Computed values

amorphous ternary oxide containing indium and gallium in a mole ratio of 1 to 5, O atom (bonded to 1 In and 1 Ga; to 1 In and 2 Ga without the defect; 2.45 Å from the defect) at an O vacancy with two H 4.2 and 7.2 Å away (charge +2; as one H on metal and a hydroxyl; the missing O was bonded to 3 Ga; the metals nearest to the vacant site are Ga at 1.9 Å, Ga at 2.2 Å, Ga at 2.3 Å, Ga at 3.0 Å and Ga at 3.0 Å)
functional: DFT (r2SCAN)
remark: not checked against measurements; a learned potential made the glass; without the cell's charged background, about 0.2 eV higher per unit of positive charge; with the core hole its sign may differ
O 1s binding energy shift without final-state effects, relative to the O average in the defect-free film: -0.30 eV
O 1s BE shift (initial state only, same atom, defective minus pristine): 0.17 eV

amorphous In-Ga-Zn oxide (In:Ga:Zn = 3:2:1), O atom (bonded to 4 In; 3.46 Å from the defect) at interstitial H (charge +1; as a hydroxyl; nearest metals In at 2.6 Å, In at 2.7 Å, In at 2.7 Å, Ga at 2.8 Å and In at 3.0 Å)
functional: DFT (r2SCAN)
remark: not checked against measurements; a learned potential made the glass; without the cell's charged background, about 0.2 eV higher per unit of positive charge; with the core hole its sign may differ
O 1s binding energy shift without final-state effects, relative to the O average in the defect-free film: 0.21 eV
O 1s BE shift (initial state only, same atom, defective minus pristine): -0.27 eV

amorphous Ga-Zn oxide (Ga:Zn = 2:1), O atom (bonded to 3 Ga; 3.15 Å from the defect) at interstitial H (charge -1; as H on metal; nearest metals Ga at 1.5 Å, Zn at 2.2 Å, Ga at 2.7 Å, Ga at 3.2 Å and Zn at 3.7 Å)
functional: DFT (r2SCAN)
remark: not checked against measurements; a learned potential made the glass; usually not the lowest form at this charge; without the cell's charged background, about 0.2 eV higher per unit of positive charge; with the core hole its sign may differ
O 1s binding energy shift without final-state effects, relative to the O average in the defect-free film: 0.75 eV
O 1s BE shift (initial state only, same atom, defective minus pristine): -0.07 eV

amorphous In-Ga-Zn oxide (In:Ga:Zn = 2:1:3), O atom (bonded to 2 In, 1 Ga and 1 Zn; to 1 In, 1 Ga and 1 Zn without the defect; 2.88 Å from the defect) at interstitial H (charge -1; as a hydroxyl; nearest metals Zn at 2.5 Å, Zn at 2.6 Å, Zn at 2.6 Å, Ga at 2.7 Å and In at 2.7 Å)
functional: DFT (r2SCAN)
remark: not checked against measurements; a learned potential made the glass; it may ionize in a larger cell; metals trap two of the electrons, and in HSE06 such forms are almost never as stable as charge +1; without the cell's charged background, about 0.2 eV higher per unit of positive charge; with the core hole its sign may differ
O 1s binding energy shift without final-state effects, relative to the O average in the defect-free film: 0.26 eV
O 1s BE shift (initial state only, same atom, defective minus pristine): 0.20 eV

amorphous ternary oxide containing gallium and zinc in a mole ratio of 1 to 1, O atom (bonded to 2 Ga and 2 Zn; 3.02 Å from the defect) at an O vacancy holding two H (charge 0; as two H on metals; the missing O was bonded to 2 Ga and 1 Zn; nearest metals Ga at 1.8 Å, Ga at 1.9 Å, Zn at 2.4 Å, Zn at 2.6 Å and Ga at 3.4 Å)
functional: DFT (r2SCAN)
remark: not checked against measurements; a learned potential made the glass; includes a lasting rearrangement of the glass; with the core hole its sign may differ
O 1s binding energy shift without final-state effects, relative to the O average in the defect-free film: 0.47 eV
O 1s BE shift (initial state only, same atom, defective minus pristine): 0.01 eV

amorphous indium gallium zinc oxide with an atomic ratio of In:Ga:Zn = 3:1:1, O atom (bonded to 2 In and 2 Zn; 2.49 Å from the defect) at interstitial H (charge +1; as a hydroxyl; nearest metals Zn at 2.3 Å, Zn at 2.5 Å, In at 2.6 Å, In at 2.8 Å and In at 2.8 Å)
functional: DFT (r2SCAN)
remark: not checked against measurements; a learned potential made the glass; includes a lasting rearrangement of the glass; without the cell's charged background, about 0.2 eV higher per unit of positive charge; with the core hole its sign may differ
O 1s binding energy shift without final-state effects, relative to the O average in the defect-free film: -0.18 eV
O 1s BE shift (initial state only, same atom, defective minus pristine): -0.36 eV

low-density non-crystalline InGaZnO₄ (mass density 5.24 g/cm³), O atom (bonded to 2 In and 1 Ga; 3.35 Å from the defect) at an O vacancy with one H 3.1 Å away (charge -1; as H on metal; the missing O was bonded to 1 In, 2 Ga and 1 Zn; the metals nearest to the vacant site are Zn at 1.6 Å, In at 2.0 Å, Ga at 2.3 Å, In at 3.2 Å and Ga at 3.4 Å)
functional: DFT (r2SCAN)
remark: not checked against measurements; a learned potential made the glass; it may ionize in a larger cell; metals trap two of the electrons, and in HSE06 such forms are almost never as stable as charge +1; without the cell's charged background, about 0.2 eV higher per unit of positive charge; with the core hole its sign may differ
O 1s binding energy shift without final-state effects, relative to the O average in the defect-free film: 0.16 eV
O 1s BE shift (initial state only, same atom, defective minus pristine): -0.14 eV

amorphous ternary oxide containing indium and zinc in a mole ratio of 1 to 2, O atom (bonded to 2 In and 2 Zn; to 1 In and 3 Zn without the defect; 3.72 Å from the defect) at interstitial H (charge +1; as a hydroxyl; nearest metals Zn at 2.3 Å, In at 2.7 Å, Zn at 2.8 Å, In at 2.9 Å and Zn at 3.0 Å)
functional: DFT (r2SCAN)
remark: not checked against measurements; a learned potential made the glass; includes a lasting rearrangement of the glass; without the cell's charged background, about 0.2 eV higher per unit of positive charge; with the core hole its sign may differ
O 1s binding energy shift without final-state effects, relative to the O average in the defect-free film: -0.21 eV
O 1s BE shift (initial state only, same atom, defective minus pristine): -0.39 eV

amorphous ternary oxide containing gallium and zinc in a mole ratio of 1 to 2, O atom (bonded to 3 Ga; 3.97 Å from the defect) at an O vacancy with one H 2.6 Å away (charge -1; as H on metal; the missing O was bonded to 4 Zn; the metals nearest to the vacant site are Zn at 1.5 Å, Zn at 1.6 Å, Zn at 1.8 Å, Zn at 2.1 Å and Zn at 3.5 Å)
functional: DFT (r2SCAN)
remark: not checked against measurements; a learned potential made the glass; metals trap two of the electrons, and in HSE06 such forms are almost never as stable as charge +1; without the cell's charged background, about 0.2 eV higher per unit of positive charge; with the core hole its sign may differ
O 1s binding energy shift without final-state effects, relative to the O average in the defect-free film: 0.40 eV
O 1s BE shift (initial state only, same atom, defective minus pristine): -0.01 eV

amorphous indium gallium zinc oxide with an atomic ratio of In:Ga:Zn = 1:1:2, O atom (bonded to 2 In and 1 Ga; 3.13 Å from the defect) at an O vacancy with one H 2.4 Å away (charge -1; as H on metal; the missing O was bonded to 1 In, 1 Ga and 2 Zn; the metals nearest to the vacant site are Zn at 1.5 Å, Zn at 1.6 Å, In at 2.0 Å, Ga at 3.0 Å and Ga at 3.6 Å)
functional: DFT (r2SCAN)
remark: not checked against measurements; a learned potential made the glass; it may ionize in a larger cell; metals trap two of the electrons, and in HSE06 such forms are almost never as stable as charge +1; includes a lasting rearrangement of the glass; without the cell's charged background, about 0.2 eV higher per unit of positive charge; with the core hole its sign may differ
O 1s binding energy shift without final-state effects, relative to the O average in the defect-free film: 0.13 eV
O 1s BE shift (initial state only, same atom, defective minus pristine): -0.10 eV

amorphous In-Ga-Zn oxide (In:Ga:Zn = 1:4:1), O atom (bonded to 2 Ga and 1 Zn; 3.04 Å from the defect) at an O vacancy (charge 0; the missing O was bonded to 1 In, 2 Ga and 1 Zn; nearest metals Ga at 1.5 Å, Zn at 1.8 Å, In at 2.3 Å, Ga at 2.8 Å and Zn at 3.1 Å)
functional: DFT (r2SCAN)
remark: not checked against measurements; a learned potential made the glass; with the core hole its sign may differ
O 1s binding energy shift without final-state effects, relative to the O average in the defect-free film: -0.32 eV
O 1s BE shift (initial state only, same atom, defective minus pristine): 0.08 eV

amorphous In-Ga-Zn oxide (In:Ga:Zn = 2:3:1), O atom (neighbours Ga at 1.83 Å (which has 4 O), Ga at 1.87 Å (4 O), In at 2.00 Å (5 O)), defect-free, quenched sample 4
functional: DFT (r2SCAN)
remark: not checked against measurements; a learned potential made the glass
O 1s binding energy shift without final-state effects, relative to the O average in the defect-free film: 0.27 eV

amorphous ternary oxide containing indium and zinc in a mole ratio of 5 to 1, O atom (bonded to 4 In; 3.78 Å from the defect) at interstitial H (charge -1; as a hydroxyl; nearest metals Zn at 2.4 Å, In at 2.6 Å, In at 2.6 Å, In at 2.7 Å and In at 2.9 Å)
functional: DFT (r2SCAN)
remark: not checked against measurements; a learned potential made the glass; metals trap two of the electrons, and in HSE06 such forms are almost never as stable as charge +1; includes a lasting rearrangement of the glass; without the cell's charged background, about 0.2 eV higher per unit of positive charge; with the core hole its sign may differ
O 1s binding energy shift without final-state effects, relative to the O average in the defect-free film: -0.11 eV
O 1s BE shift (initial state only, same atom, defective minus pristine): 0.06 eV

amorphous indium gallium zinc oxide with an atomic ratio of In:Ga:Zn = 1:1:4, O atom (neighbours Ga at 1.83 Å (which has 4 O), Zn at 1.92 Å (4 O), In at 2.09 Å (6 O)), no defects, quench #6
functional: DFT (r2SCAN)
remark: not checked against measurements; a learned potential made the glass
O 1s binding energy shift without final-state effects, relative to the O average in the defect-free film: 0.34 eV

amorphous ternary oxide containing indium and gallium in a mole ratio of 3 to 1, O atom (bonded to 4 In; 2.81 Å from the defect) at interstitial H (charge +1; as a hydroxyl; nearest metals Ga at 2.4 Å, In at 2.6 Å, In at 2.7 Å, In at 2.8 Å and In at 3.1 Å)
functional: DFT (r2SCAN)
remark: not checked against measurements; a learned potential made the glass; without the cell's charged background, about 0.2 eV higher per unit of positive charge; with the core hole its sign may differ
O 1s binding energy shift without final-state effects, relative to the O average in the defect-free film: -0.12 eV
O 1s BE shift (initial state only, same atom, defective minus pristine): 0.02 eV

amorphous ternary oxide containing indium and zinc in a mole ratio of 1 to 3, O atom (bonded to 4 Zn; 3.21 Å from the defect) at an O vacancy (charge 0; the missing O was bonded to 2 In and 2 Zn; nearest metals Zn at 1.8 Å, In at 2.2 Å, In at 2.2 Å, Zn at 2.4 Å and Zn at 3.1 Å)
functional: DFT (r2SCAN)
remark: not checked against measurements; a learned potential made the glass; it may ionize in a larger cell; with the core hole its sign may differ
O 1s binding energy shift without final-state effects, relative to the O average in the defect-free film: 0.30 eV
O 1s BE shift (initial state only, same atom, defective minus pristine): 0.10 eV